Task: estimate the optB88-vdW//rev-vdW-DF2 result for the reaction 4 HfCpCl3(g) + 1/2 H2(g) + 2 SiH4(g) → HfSi2(s) + 3 HfCl4(g) + 17/2 C2H2(g) + 3 CH4(g) (remark: this method missed its lab check, putting depositions too far uphill).
Answer: electronic reaction energy 17.63 eV, reaction free energy with each gas at 1 bar (200 °C) 11.16 eV, reaction free energy with each gas at 1 bar (300 °C) 9.88 eV and reaction free energy with each gas at 1 bar (400 °C) 8.59 eV

Q: What does r²SCAN+rVV10//rev-vdW-DF2 give for the overall deposition reaction HfF₄(g) + 5 SiHCl₃(g) → HfSi(s) + 4 SiCl₃F(g) + H₂(g) + 3 HCl(g) (remark: this method missed its lab check, putting depositions too far uphill)?
A: The electronic reaction energy is 1.89 eV, the reaction free energy with each gas at 1 bar (200 °C) is 0.93 eV, the reaction free energy with each gas at 1 bar (300 °C) is 0.74 eV and the reaction free energy with each gas at 1 bar (400 °C) is 0.55 eV.

Q: What does optB88-vdW//rev-vdW-DF2 give for the reaction Al(CH3CH(CH2)CH3)3(g) + Ru(C6H6)(chd)(g) → RuAl(s) + 2 C6H6(g) + 3 CH3C(CH2)CH3(g) + 5/2 H2(g) (chd: 1,3-cyclohexadiene) (remark: this method missed its lab check, putting depositions too far uphill)?
A: The electronic reaction energy is -0.25 eV, the reaction free energy with each gas at 1 bar (200 °C) is -4.64 eV, the reaction free energy with each gas at 1 bar (300 °C) is -5.41 eV and the reaction free energy with each gas at 1 bar (400 °C) is -6.19 eV.

Q: What does optB88-vdW//rev-vdW-DF2 give for the reaction 1/2 [ScI3]2(g) + 4 SiCl4(g) + 7/2 H2(g) → ScSi(s) + 3 SiCl3I(g) + 7 HCl(g) (remark: this method missed its lab check, putting depositions too far uphill)?
A: The electronic reaction energy is 7.10 eV, the reaction free energy with each gas at 1 bar (200 °C) is 5.42 eV, the reaction free energy with each gas at 1 bar (300 °C) is 5.07 eV and the reaction free energy with each gas at 1 bar (400 °C) is 4.73 eV.

Task: estimate the optB88-vdW//rev-vdW-DF2 result for the overall W(s) deposition reaction from W(C₆H₆)₂(g) and 3 H₂(g), releasing C₆H₆(g) and 3 C₂H₄(g) (remark: this method missed its lab check, putting depositions too far uphill).
Answer: electronic reaction energy -1.94 eV, reaction free energy with each gas at 1 bar (200 °C) -2.15 eV, reaction free energy with each gas at 1 bar (300 °C) -2.28 eV and reaction free energy with each gas at 1 bar (400 °C) -2.40 eV

Task: estimate the rev-vdW-DF2 result for the reaction MoCp2Cl2(g) + 6 H2(g) → Mo(s) + 5 C2H4(g) + 2 HCl(g) (remark: this method missed its lab check, putting depositions too far uphill).
Answer: electronic reaction energy 0.98 eV, reaction free energy with each gas at 1 bar (200 °C) 0.59 eV, reaction free energy with each gas at 1 bar (300 °C) 0.38 eV and reaction free energy with each gas at 1 bar (400 °C) 0.19 eV

Q: What does optB88-vdW//rev-vdW-DF2 give for the reaction 2 Mo(N(CH3)2)4(g) + 8/3 (CH3)3CNH2(g) → Mo2N(s) + 8/3 CH3C(CH2)CH3(g) + 8 HN(CH3)2(g) + 5/6 N2(g) (remark: this method missed its lab check, putting depositions too far uphill)?
A: The electronic reaction energy is 0.08 eV, the reaction free energy with each gas at 1 bar (200 °C) is -5.39 eV, the reaction free energy with each gas at 1 bar (300 °C) is -6.46 eV and the reaction free energy with each gas at 1 bar (400 °C) is -7.51 eV.

Task: estimate the r²SCAN+rVV10//rev-vdW-DF2 result for the reaction Ir(C2H4)2(acac)(g) + 9/4 CH3OH(g) → Ir(s) + 2 CH2CO(g) + 9/4 CO(g) + 5 CH4(g) (acac: acetylacetonate) (remark: this method missed its lab check, putting depositions too far uphill).
Answer: electronic reaction energy 0.98 eV, reaction free energy with each gas at 1 bar (200 °C) -3.86 eV, reaction free energy with each gas at 1 bar (300 °C) -4.73 eV and reaction free energy with each gas at 1 bar (400 °C) -5.60 eV

Q: What does rev-vdW-DF2 give for the reaction Zr(N(CH3)2)3Cp(g) + 2 SiHCl3(g) + 3 H2(g) → ZrSi2(s) + 3 CH3NCH2(g) + 5/2 C2H4(g) + 6 HCl(g) (remark: this method missed its lab check, putting depositions too far uphill)?
A: The electronic reaction energy is 8.46 eV, the reaction free energy with each gas at 1 bar (200 °C) is 4.13 eV, the reaction free energy with each gas at 1 bar (300 °C) is 3.28 eV and the reaction free energy with each gas at 1 bar (400 °C) is 2.43 eV.

Task: estimate the RPBE//rev-vdW-DF2 result for the reaction 3 Al(CH3CH(CH2)CH3)3(g) + Ni(CH2CHCH2)Cp(g) → NiAl(s) + Al(CH3CH(CH2)CH3)2Cp(g) + Al(CH3CH(CH2)CH3)2(CH2CHCH2)(g) + 5 CH3C(CH2)CH3(g) + 5/2 H2(g) (remark: this method missed its lab check, putting depositions too far uphill).
Answer: electronic reaction energy 0.51 eV, reaction free energy with each gas at 1 bar (200 °C) -4.07 eV, reaction free energy with each gas at 1 bar (300 °C) -4.88 eV and reaction free energy with each gas at 1 bar (400 °C) -5.70 eV

Q: What does rev-vdW-DF2 give for the reaction Cu(acac)2(g) + Zn(C2H5)2(g) → Cu(s) + Zn(g) + Hacac(g) + CH3C(CH2)OH(g) + CH2CO(g) + 2 C2H4(g) (Hacac: acetylacetone (enol), acac: acetylacetonate) (remark: this method missed its lab check, putting depositions too far uphill)?
A: The electronic reaction energy is 2.71 eV, the reaction free energy with each gas at 1 bar (200 °C) is -0.33 eV, the reaction free energy with each gas at 1 bar (300 °C) is -0.91 eV and the reaction free energy with each gas at 1 bar (400 °C) is -1.48 eV.

Task: estimate the rev-vdW-DF2 result for the growth of solid Ti₅Si₃ from vapor-phase reactants (5 Ti(CH₃)Cl₃ + 21 SiH₃Cl → Ti₅Si₃ + 18 SiH₂Cl₂↑ + 11 H₂↑ + 5 CH₄↑) (remark: this method missed its lab check, putting depositions too far uphill).
Answer: electronic reaction energy -4.91 eV, reaction free energy with each gas at 1 bar (200 °C) -7.82 eV, reaction free energy with each gas at 1 bar (300 °C) -8.46 eV and reaction free energy with each gas at 1 bar (400 °C) -9.10 eV